DFT results

r²SCAN+rVV10 predicts that a C atom (in C3H8N; bonded to 3 H and C) of reacted Hf(NEtMe)4 (split into C9H24HfN3 (on Mo and O) and C3H8N (on Mo)) on Mo(110), with half a layer of O in threefold hollows (2×1) (coverage 0.55 per nm²) (remark: other products may be lower) has a d_C-H of 1.09 angstrom, a bond length d(C-C) of 1.52 angstrom and a height above the topmost non-hydrogen atom of the adsorbate-free surface of 2.8 angstrom. r²SCAN+rVV10 gives a C atom (bonded to 3 H and C) of intact adsorbed EtCOOH on hydroxylated anatase TiO2(001), with 4.7 terminal OH per nm² (coverage 0.78 per nm²) (remark: the real surface's full reconstruction is left out) a d_C-H of 1.09 angstrom, a bond length d(C-C) of 1.52 angstrom and a height above the topmost non-hydrogen atom of the adsorbate-free surface of 1.8 angstrom. r²SCAN+rVV10 gives a C atom (bonded to H and 2 C; one of 3 alike) of intact adsorbed pyridine on wurtzite ZnO(10-10) fluorinated to 11.9 F/nm² (adsorbed at a surface density of 0.75 × 10¹⁴ per cm²) (remark: the surface is metastable, as it has a lower form; a bond of the surface opens) a d_C-H of 1.08 angstrom, a length of the shortest carbon–carbon bond of 1.38 angstrom, a longest C–C bond length of 1.39 angstrom and a height above the topmost non-hydrogen atom of the adsorbate-free surface of 2.4 angstrom. r²SCAN+rVV10 predicts that a C atom (bonded to H, O and C, and to 2 W of the surface) of intact adsorbed butanal on uncovered (110) face of tungsten (adsorbed at a surface density of 0.88 × 10¹⁴ per cm²) has a d_C-H of 1.15 angstrom, a d_C-O of 1.44 angstrom, a bond length d(C-C) of 1.51 angstrom, a distance from C to the nearest surface W atom of 2.24 angstrom, a C-W bond length to surface (max) of 2.36 angstrom and a height above the topmost non-hydrogen atom of the adsorbate-free surface of 1.7 angstrom. r²SCAN+rVV10 predicts that a C atom (bonded to H and 2 C; one of 5 alike) of intact adsorbed aniline on hydroxylated monoclinic HfO2(-111), with 2.3 terminal OH, 2.3 bridging OH and 2.3 H2O per nm² (coverage 0.76 per nm²) has a d_C-H of 1.09 angstrom, a bond length d(C-C) of 1.39 angstrom and a height above the topmost non-hydrogen atom of the adsorbate-free surface of 2.0 angstrom. r²SCAN+rVV10 predicts that a C atom (bonded to H and 2 N; C-N 1.33 to 1.35 Å) of intact adsorbed 1,2,4-triazole on uncovered (0001) face of cobalt (adsorbed at a surface density of 1.19 × 10¹⁴ per cm²) has a d_C-H of 1.08 angstrom and a height above the topmost non-hydrogen atom of the adsorbate-free surface of 3.2 angstrom. r²SCAN+rVV10 predicts that a C atom (bonded to 3 H and O) of intact adsorbed MeOH on bare Si(111), with adatoms and rest atoms (2×2) (coverage 0.65 per nm²) (remark: the real surface's full reconstruction is left out) has a d_C-H of 1.09 angstrom, a d_C-O of 1.46 angstrom and a height above the topmost non-hydrogen atom of the adsorbate-free surface of 2.5 angstrom. r²SCAN+rVV10 predicts that a C atom (bonded to H, N and 2 C; C-N 1.47 Å, C-C 1.54 Å) of intact adsorbed SiH3(NiPr2) on hydroxylated monoclinic ZrO2 (-111) facet with 4.5 μ-OH groups per nm² (adsorbed at a surface density of 0.75 × 10¹⁴ per cm²) (remark: a bond of the surface opens) has a d_C-H of 1.10 angstrom and a height above the topmost non-hydrogen atom of the adsorbate-free surface of 1.6 angstrom. r²SCAN+rVV10 predicts that a C atom (in C2H5Zn; bonded to 3 H and C) of the adsorbed product of the step N-H* + ZnEt2 → N-ZnEt* + C2H6 on NH-terminated TiN(111) (1 ML of NH on the sites of the next N layer) (adsorbed at a surface density of 1.08 × 10¹⁴ per cm²) (remark: an idealized termination; the product may have lower forms) has a d_C-H of 1.10 angstrom, a bond length d(C-C) of 1.53 angstrom and a height above the topmost non-hydrogen atom of the adsorbate-free surface of 3.4 angstrom. r²SCAN+rVV10 gives a C atom (in C11H13Hf; bonded to H, 2 C and Hf; one of 10 alike) of reacted HfCp2Me2 (split into C11H13FHf (with F from the slab, with no bond to the surface) and CH3 (on Si)) on (0001) surface of β-Si3N4 with 6.0 F/nm² and 6.0 NH/nm² (adsorbed at a surface density of 0.67 × 10¹⁴ per cm²) (remark: other products may be lower) a d_C-H of 1.08 angstrom, a length of the shortest carbon–carbon bond of 1.41 angstrom, a longest C–C bond length of 1.42 angstrom, a d_C-Hf of 2.51 angstrom and a height above the topmost non-hydrogen atom of the adsorbate-free surface of 2.5 angstrom. r²SCAN+rVV10 predicts that a C atom (in C4H12NO3Si; bonded to 3 H and C; C-C 1.51 Å) of the adsorbed product of the step O-SiH2(NEt2)* + O3 → O-SiH2(NEtCHMe-OOOH)* (earlier: SiH2(NEt2)2 binds at O-H and loses NEt2 as HNEt2) on α-cristobalite SiO2(101) with 4.9 single silanols per nm² (coverage 0.61 per nm²) (remark: the product may have lower forms) has a d_C-H of 1.09 angstrom and a height above the topmost non-hydrogen atom of the adsorbate-free surface of 4.1 angstrom. r²SCAN+rVV10 gives a C atom (bonded to 3 H and C; one of 9 alike) of intact adsorbed Ta(NtBu)(NEt2)3 on pristine NiSi(010) in the Pnma setting with b as the smallest lattice parameter (adsorbed at a surface density of 0.44 × 10¹⁴ per cm²) (remark: the thin slab distorts; the surface is metastable, as it has a lower form) a d_C-H of 1.09 angstrom, a bond length d(C-C) of 1.52 angstrom and a height above the topmost non-hydrogen atom of the adsorbate-free surface of 4.9 angstrom. r²SCAN+rVV10 gives a C atom (bonded to 2 H and O, and to O of the surface) of intact adsorbed HCHO on bare α-Al2O3(0001) (coverage 0.73 per nm²) a d_C-H of 1.09 angstrom, a d_C-O of 1.36 angstrom, an interatomic distance of the C-O bond (adsorbate to substrate) of 1.54 angstrom and a height above the topmost non-hydrogen atom of the adsorbate-free surface of 1.5 angstrom. r²SCAN+rVV10 predicts that a C atom (bonded to 2 H, C and Al; one of 2 alike) of intact adsorbed AlEt3 on clean AlN(10-10) surface (adsorbed at a surface density of 1.08 × 10¹⁴ per cm²) (remark: partly dissociated, with a bond stretched by over 18%; at best metastable, as a reacted form is lower) has a d_C-H of 1.10 angstrom, a bond length d(C-C) of 1.54 angstrom, a d_C-Al of 1.99 angstrom and a height above the topmost non-hydrogen atom of the adsorbate-free surface of 2.8 angstrom. r²SCAN+rVV10 gives a C atom (in C2H6GaO3; bonded to 3 H and Ga) of the adsorbed product of the step O-GaMe2* + O3 → O-GaMe(OOOMe)* (earlier: GaMe3 binds at O-H and loses Me as CH4) on hydroxylated β-Ga2O3(010) surface with 5.8 terminal and 5.8 bridging OH groups per nm² (adsorbed at a surface density of 0.73 × 10¹⁴ per cm²) (remark: the product may have lower forms) a d_C-H of 1.09 angstrom, a d_C-Ga of 1.94 angstrom and a height above the topmost non-hydrogen atom of the adsorbate-free surface of 1.6 angstrom.